Simulation summary

| Crystal | Space group | Case | Method | Result | experiment |
|---|---|---|---|---|---|
| CsPd12Ag3S2 | P-3 | - | r2SCAN | net moment 0.0 μB per atom | - |
| Ag2BiCu4O8 | C2/m | - | r2SCAN | energy of formation -0.6 eV per atom | - |
| half-Heusler MnIrSb | F-43m | - | r2SCAN | density 10.71 g/cm³; energy above competing phases 32 meV/atom; cohesive energy 4.67 eV/atom; states at Fermi level 0.52 per eV per atom | - |
| Ba4SrH4(CN2)3 | C2/m | - | r2SCAN | energy of formation -0.8 eV per atom | - |
| Cd2Nb2O7 | Fd-3m | - | r2SCAN | density 6.19 g/cm³; energy above competing phases 13 meV/atom; cohesive energy 5.52 eV/atom | density = 6.28 g/cm³ (cubic, 298 K) |
| Ac2Ni2Ga(010) surface | Immm | no spin | r2SCAN | surface energy 0.8 J/m² | - |
| Sr2Ca3Si2N6 | C2/c | - | DD-r2SCANH with spin-orbit coupling | excess of the least direct gap over the band gap by DD-r2SCANH 0.26 eV | - |
| KAs | P212121 | (101) surface | r2SCAN+rVV10 | surface energy 0.3 J/m² | - |
| RbKHg2F6 | Pmc2_1 | - | r2SCAN+rVV10 | net moment 0.0 μB per atom | - |
| Lu2Mg3O6 | C2/c | - | HSE06 | calculated band gap 5.8 eV | - |
| Lu2Sn2O7 | Fd-3m | - | r2SCAN | static permittivity 22 | - |
| GaTiO3 | C2/m | - | r2SCAN | energy of formation -2.6 eV per atom | - |
| CuMn15Se15Br | Cm | - | HSE06 | net moment 0.2 μB per atom | - |
| RaHfS3 | Pnma | elements: metals | r2SCAN+rVV10 | energy of the cheapest swap of two unlike atoms 5.09 eV | - |
| Zn3Ga4Ge3N10 | P21 | - | HSE06 | calculated band gap 3.0 eV | - |
| LiNi8Si8Te8 | R-3m | - | r2SCAN | bulk modulus 46 GPa | - |